First-principles data

We ran rev-vdW-DF2 on SnCuO2 [P4/nmm] and found that its mass density is 6.069 g cm⁻³, its mean nearest-neighbour (NN) spacing is 2.025 Å, its lattice parameter a is 3.827 Å, its c is 8.005 Å and its average Cu-site bond length (4 nearest neighbors) is 1.955 Å.
When monoclinic PdP6H12O4 [C2/m] is calculated with r²SCAN+rVV10, the mass density is 2.067 g cm⁻³, the mean nearest-neighbour (NN) spacing is 1.466 Å, the lattice parameter a is 12.09 Å, the c is 7.034 Å, the lattice parameter β (conventional cell) is 116.9 deg and the mean first-shell distance ⟨R⟩ for the P site is 1.428 Å.
When trigonal Ta2NbP3 [P-3m1] is calculated with r2SCAN, the mass density is 9.396 g cm⁻³, the mean nearest-neighbour (NN) spacing is 2.517 Å, the lattice parameter a is 3.575 Å, the c is 8.746 Å and the average P-site bond length (6 nearest neighbors) is 2.527 Å.
When rhombohedral InAl6P2Sb5 [R3m] is calculated with PBEsol, the mass density is 4.114 g cm⁻³, the mean nearest-neighbour (NN) spacing is 2.559 Å, the lattice parameter a is 4.255 Å, the c is 73.19 Å and the average Al-site bond length (4 nearest neighbors) is 2.591 Å.
We ran PBEsol on tetragonal Pb4SSe3 [I4/mmm] and found that its mass density is 8.286 g cm⁻³, its mean nearest-neighbour (NN) spacing is 2.993 Å, its lattice parameter a is 6.009 Å and its c is 24.37 Å.
We ran LDA on orthorhombic CrWB2 [Amm2] and found that its mass density is 11.74 g cm⁻³, its mean nearest-neighbour (NN) spacing is 2.008 Å, its lattice parameter a is 2.972 Å, its cell parameter along the b axis is 3.026 Å, its c is 8.100 Å and its average Cr-site bond length (7 nearest neighbors) is 2.241 Å.
We ran PBE on tetragonal TlReS4 [I41/amd] and found that its mass density is 4.557 g cm⁻³, its mean nearest-neighbour (NN) spacing is 2.357 Å, its lattice parameter a is 6.688 Å, its c is 16.91 Å and its average Tl-site bond length (12 nearest neighbors) is 3.727 Å.
When tetragonal Zr2SnHfO8 [I-42m] is calculated with PBE, the mass density is 7.230 g cm⁻³, the mean nearest-neighbour (NN) spacing is 2.049 Å, the lattice parameter a is 5.123 Å, the c is 10.63 Å and the average Hf-site bond length (4 nearest neighbors) is 2.150 Å.
We ran r2SCAN on tetragonal NiSc2O4 [I4/mmm] and found that its mass density is 4.663 g cm⁻³, its mean nearest-neighbour (NN) spacing is 1.893 Å, its lattice parameter a is 3.727 Å, its c is 10.90 Å and its mean first-shell distance ⟨R⟩ for the Sc site is 1.915 Å.
When hexagonal PbGe [P63mc] is calculated with PBEsol, the mass density is 7.434 g cm⁻³, the mean nearest-neighbour (NN) spacing is 2.724 Å, the lattice parameter a is 4.443 Å, the c is 7.313 Å and the d_min(Pb–any atom) is 2.724 Å.
When orthorhombic In2AlSb3 [C2221] is calculated with PBEsol, the mass density is 5.263 g cm⁻³, the mean nearest-neighbour (NN) spacing is 2.724 Å, the lattice parameter a is 6.401 Å, the cell parameter along the b axis is 19.16 Å and the c is 6.399 Å.
When Rb2TeBrF6 [Fm-3m] is calculated with r2SCAN, the mass density is 3.423 g cm⁻³, the mean nearest-neighbour (NN) spacing is 2.397 Å, the lattice parameter a is 9.849 Å and the average Rb-site bond length (12 nearest neighbors) is 3.512 Å.
When body-centered tetragonal indium is calculated with LDA, the mass density is 7.715 g cm⁻³ and the mean nearest-neighbour (NN) spacing is 3.238 Å. Experimentally, it has a density of 7.28 g/cm³ (A6, tetragonal, x-ray).
We ran PBEsol on LiSc [P4mm] and found that its mass density is 2.020 g cm⁻³, its mean nearest-neighbour (NN) spacing is 2.998 Å, its lattice parameter a is 3.277 Å and its c is 15.89 Å.
We ran PBEsol on orthorhombic Co3RuSi8 [Cmmm] and found that its mass density is 5.322 g cm⁻³, its mean nearest-neighbour (NN) spacing is 2.305 Å, its lattice parameter a is 7.577 Å, its cell parameter along the b axis is 10.94 Å, its c is 3.782 Å and its average Ru-site bond length (8 nearest neighbors) is 2.416 Å.
We ran PBEsol on hexagonal Ni2SeTe [P-6m2] (remark: doubtful) and found that its mass density is 8.275 g cm⁻³.
When cubic perovskite SnTiO3 is calculated with PBEsol, the mass density is 5.989 g cm⁻³, the mean nearest-neighbour (NN) spacing is 2.114 Å, the lattice parameter a is 3.904 Å and the average Sn-site bond length (12 nearest neighbors) is 2.760 Å.
When tetragonal BaZr3O6 [P4/mmm] is calculated with PBEsol, the mass density is 6.035 g cm⁻³, the mean nearest-neighbour (NN) spacing is 2.200 Å, the lattice parameter a is 4.126 Å, the c is 8.194 Å and the mean first-shell distance ⟨R⟩ for the Zr site is 2.436 Å.
When TaSnSe4 [P-6m2] is calculated with PBE+D3(BJ), the mass density is 7.484 g cm⁻³, the mean nearest-neighbour (NN) spacing is 2.675 Å, the lattice parameter a is 3.581 Å, the c is 12.30 Å and the average Ta-site bond length (6 nearest neighbors) is 2.629 Å.
When cubic Ta6PbSn [Pm-3] is calculated with PBE, the mass density is 15.32 g cm⁻³, the mean nearest-neighbour (NN) spacing is 2.735 Å, the lattice parameter a is 5.348 Å and the average Ta-site bond length (14 nearest neighbors) is 3.108 Å.
We ran PBEsol on rock-salt sodium fluoride and found that its mass density is 2.782 g cm⁻³, its mean nearest-neighbour (NN) spacing is 2.323 Å, its lattice parameter a is 4.646 Å and its average F-site bond length (6 nearest neighbors) is 2.323 Å. Measurements on NaF (Fm-3m) find a density of 2.79 g/cm³ (villiaumite, cubic) and a = 4.63 Å (298 K).
We ran PBEsol on hexagonal Sn2GeO3 [P-6m2] and found that its mass density is 6.889 g cm⁻³, its mean nearest-neighbour (NN) spacing is 2.422 Å, its lattice parameter a is 3.218 Å, its c is 9.626 Å and its average Sn-site bond length (6 nearest neighbors) is 2.507 Å.
When cubic InGaN2 [F-43m] is calculated with PBE, the mass density is 6.339 g cm⁻³, the mean nearest-neighbour (NN) spacing is 2.033 Å and the lattice parameter a is 9.622 Å.
We ran r2SCAN on orthorhombic Ti2CSi [Pmmn] and found that its mass density is 4.255 g cm⁻³, its mean nearest-neighbour (NN) spacing is 2.190 Å, its lattice parameter a is 3.003 Å, its cell parameter along the b axis is 4.845 Å, its c is 7.287 Å and its average Ti-site bond length (2 nearest neighbors) is 2.088 Å.